DFT results

At the r2SCAN+D3(BJ) level, a 2D slab of OPoTh (P4/nmm) (thickness 1 layer) shows an electron affinity of 4.24 eV.